Simulation summary

Compound, Symmetry, Case, Method, Remark, Result
monoclinic Al4O8Ti, C2/m, "Ti antisite on the Al site, atomic position 4i: 0.24, 0, 0.63", r2SCAN with HSE06 band edges, "further charges may be stable; Its formation energy is below zero at every Fermi level, so either the crystal takes up this defect in bulk, or a competing phase that would limit it isn't listed", unpaired electrons (charge +1) 0.00; unpaired electrons (charge 0) 1
tetragonal Ba3N2OZn, P4/mmm, Mn on the Zn site, r2SCAN with HSE06 band edges, further charges may be stable, unpaired electrons (charge +2) 3; unpaired electrons (charge +1) 2; unpaired electrons (charge 0) 1